Ba2IrNiZn6 (space group R-3m) by MACE-MPA-0 (machine-learned potential) => Voigt–Reuss–Hill shear modulus 22.29 GPa, Young's modulus (Voigt–Reuss–Hill average) 58.34 GPa, second-order elastic constant C11 85.08 GPa, second-order elastic constant C12 25.76 GPa, second-order elastic constant C13 41.39 GPa, second-order elastic constant C33 70.57 GPa